Simulation summary

Formula; Space group; Case; Method; Density of electronic states g(E) within roughly 0.4 eV on either side of the Fermi level [states/eV per atom]
Ag5Cu4; No. 139; Ni at the Cu position (Ni(Cu)) (8-fold site), doped with 6.25% nickel; DFT-PBEsol; 0.330